Calculated properties

Q: What does r²SCAN give for cubic La5Y2Rh3 (space group I213, cubic)?
A: The E_f is -0.54 eV/atom.

Q: What does GGA-PBEsol give for monoclinic Ba2CoSbO6 (space group C2/c, monoclinic)?
A: The E_f is -1.98 eV/atom.

Q: What does r2SCAN+U+rVV10 give for orthorhombic Na2CoCl4 (space group Pnma, orthorhombic)?
A: The E_f is -1.63 eV/atom.

Task: estimate the r²SCAN result for tetragonal Sr11Re4O24 (space group I41/a, tetragonal).
Answer: E_f -2.70 eV/atom

Q: What does r²SCAN give for monoclinic WRu2B (space group C2/m, monoclinic)?
A: The E_f is -0.22 eV/atom.

Q: What does GGA-PBE give for tetragonal Rb2LiAgTe2 (space group P-4m2, tetragonal)?
A: The E_f is -0.85 eV/atom.

Q: What does r²SCAN give for tetragonal WMn2Fe2B5 (space group I41/a, tetragonal)?
A: The E_f is -0.32 eV/atom.

Q: What does GGA-PBE give for MgTa2Co3Sb3 (space group P3m1)?
A: The E_f is -0.31 eV/atom.

Task: estimate the r2SCAN+U result for monoclinic Pr2NiMnO6 (space group P21/c, monoclinic).
Answer: E_f -2.78 eV/atom

Task: estimate the r2SCAN+D4 result for triclinic (AsHCl2)(PHCl2) (space group P1, triclinic).
Answer: E_f -0.53 eV/atom

Q: What does r2SCAN+U give for tetragonal CaMoF6 (space group P4/mnc, tetragonal)?
A: The E_f is -3.31 eV/atom.

Task: estimate the r²SCAN result for Co2Al3V5O20 (space group Cmcm).
Answer: E_f -2.49 eV/atom

Q: What does r²SCAN give for triclinic K7Ni2O8 (space group P1, triclinic)?
A: The E_f is -1.24 eV/atom.

Q: What does r2SCAN+rVV10 give for monoclinic BiP8Cl3 (space group Cm, monoclinic)?
A: The E_f is -0.31 eV/atom.

Task: estimate the r2SCAN+U result for monoclinic Li3Ni2AlO6 (space group C2/m, monoclinic).
Answer: E_f -2.02 eV/atom

Task: estimate the r²SCAN result for KZnBi (space group P63/mmc).
Answer: E_f -0.39 eV/atom